First-principles data

Si(100)-(2×1), with one H on each dimer atom, band of the scissor of CH2 bonded to C and N (mixed with the antisymmetric deformation of CH3 bonded to C; antisymmetric deformation of CH3 bonded to N; 2 modes per cell) at the reacting site after the step Si-H* + Hf(NEtMe)4 → Si-Hf(NEtMe)3* + HNEtMe, 1.2 nm² cell by r²SCAN+rVV10 (remark: the product may have lower forms) → harmonic vibrational frequency (intensity-weighted average) 1482 cm^-1, harmonic band position after H → D exchange 1089 cm^-1
rock salt AlN with Ca on 12.5% of the cation sites and Si on 12.5% of the cation sites, stress-free, one quasi-random Al36Ca6Si6N48 cell by r²SCAN+rVV10 (remark: not checked against measurements) → cell parameter a 4.141 angstrom